Calculated properties

At the PBE+D3(BJ) level, a two-dimensional crystal of trigonal ordered InSe0.5S0.5 (P3m1) (2-layer slab) (remark: doubtful) shows an E_vac − E_CBM of 4.5 eV.